K2AuNbO4 [Amm2] by r²SCAN => high-frequency relative permittivity 4.85